Simulation summary

DFT-PBEsol predicts that diffusion of the Si self-interstitial along the coincidence interface of tetragonal MoSi2(110) with Ta-terminated WC-type TaN(0001) (matched at 4:9 surface cells, rotated by 0.1°, TaN strained by 2.8% and 2.5%) (remark: the same calculation in r2SCAN missed its lab check; an idealized interface) has a migration barrier along [-111] of 0.95 eV, an in-plane diffusion barrier ⊥ [-111] of 0.95 eV, a minimum migration barrier over directions, relative to the bulk value of 0.53 eV and a migration barrier in the easiest direction minus the bulk's, plus the segregation energy of -1.44 eV.
r2SCAN+rVV10 predicts that the etch step *Ga + *SbH2 + HCl(g) → *Ga-Cl + SbH3(g) (HCl turning SbH2 into SbH3; once the site has reacted with 2 HCl) on bare GaSb(110) (1.58 nm² cell) (remark: the saddle covers only a later part of the step; charges from the smooth valence density) has a net Bader charge on the Sb atom involved in the reaction at the transition state of 0.50 e, a net Bader charge on the Cl atom involved in the reaction at the transition state of -0.44 e and a net Bader charge on the H atom involved in the reaction at the transition state of 0.19 e.